Computed values

Formula & Symmetry & Functional & Computed E$_{gap}$ [eV] \\
\hline
Ca3ZnAl3Ge2 & P-62m & HISS+SOC & 0.00 \\